tetragonal AuMnNiPd (I-4m2), Li_Ni, 1 in 8; r2SCAN meta-GGA (remark: doubtful); lattice constant a: 3.923 Å; lattice constant c: 7.498 Å; mean distance from the doped site to its 12 nearest neighbours: 2.754 Å; change in volume per atom: 0.397 %